First-principles data

Crystal & Space group & Theory & Result \\
\hline
Cu$_{2}$RuWO$_{6}$ & R$\bar{3}$, no. 148 & r2SCAN & largest atomic moment 0.89 μB; magnetisation 0.22 T; size of the spin polarisation at Fermi level 100 %; lead of parallel spins over the best other order 65 meV per magnetic atom \\
Bi$_{3}$TaO$_{8}$ & P$\bar{1}$, no. 2 & r2SCAN & calculated band gap 1.55 eV \\